Calculated properties

| Compound | System | Theory | Remark | Result |
|---|---|---|---|---|
| (101) face of α-cristobalite (SiO₂) bearing 4.9 single silanols (≡Si–OH) per square nanometre | reaction O-SiMeCl2* + NH3 → O-SiMeCl(NH2)* + HCl (co-reactant's ligand exchange; following O-H* + SiMeCl3 → O-SiMeCl2* + HCl; the grafted Si is bonded to one O of the surface), 1.63 nm² cell | transition-state theory on HSE06-D3(BJ)//r2SCAN+rVV10 | r2SCAN+rVV10 missed its lab check on barriers; the products lie above the transition state | log10(r/s⁻¹) per free site from the gas at 1 Torr and 100 °C -1.0; log10(r/s⁻¹) per free site from the gas at 1 Torr and 200 °C -0.6; log10(r/s⁻¹) per free site from the gas at 1 Torr and 300 °C -0.4; log10(r/s⁻¹) per free site from the gas at 1 Torr and 400 °C -0.2; log10 k for the surface reaction of the adsorbed reactant (k in s⁻¹, 100 °C) 0.1; log10 k for the surface reaction of the adsorbed reactant (k in s⁻¹, 200 °C) 2.3 |
| Ge(111), with one H on each top Ge atom | etch step (*Ge)SiH3 + HF(g) → *GeH + SiH3F(g) (HF breaking the last Si-Ge back bond), 1.25 nm² cell | transition-state theory on HSE06-D3(BJ)//r2SCAN+rVV10 | r2SCAN+rVV10 missed its lab check on barriers | log10(r/s⁻¹) for barrier crossing per vacant site from the gas at 1 Torr and 25 °C -20.9; log10(r/s⁻¹) for barrier crossing per vacant site from the gas at 1 Torr and 250 °C -10.9; log10(r/s⁻¹) for barrier crossing per vacant site from the gas at 1 Torr and 600 °C -5.4; log₁₀ of the surface reaction rate constant k (s⁻¹) from the adsorbed state at 25 °C -13.0 |
| hydrogen-passivated (2×1) reconstruction of the silicon (001) surface, outside the reaction site | reaction GeH3SiH3(g) → GeH3* + SiH3* (dissociative adsorption) at neighbouring atoms of two dimers in one row (bare Si and bare Si), 2.36 nm² cell | transition-state theory on RPBE//r2SCAN+rVV10 | r2SCAN+rVV10 missed its lab check on barriers | log10(rate/s⁻¹) per free site from the gas at 1 Torr, 400 °C -2.7; log10(rate/s⁻¹) per free site from the gas at 1 Torr, 600 °C -1.8; log10(rate/s⁻¹) per free site from the gas at 1 Torr, 800 °C -1.2; log10(rate/s⁻¹) per free site from the gas at 1 Torr, 1000 °C -0.7 |
| NH₂/NH-terminated β-Si₃N₄(0001) (6.0 NH₂ nm⁻², 6.0 NH nm⁻²) | reaction N-SiH2Cl* + H → N-SiH2* + HCl (ligand's removal by a hydrogen atom; following N-H* + SiH2Cl2 → N-SiH2Cl* + HCl; the grafted Si is bonded to one NH of the surface), 1.50 nm² cell | transition-state theory on RPBE//r2SCAN+rVV10 | not checked against measurements; a lower path may exist | log10(rate/s⁻¹) per free site from the gas at 1 Torr, 100 °C -1.9; log10(rate/s⁻¹) per free site from the gas at 1 Torr, 200 °C -0.4; log10(rate/s⁻¹) per free site from the gas at 1 Torr, 300 °C 0.7; log10(rate/s⁻¹) per free site from the gas at 1 Torr, 400 °C 1.4 |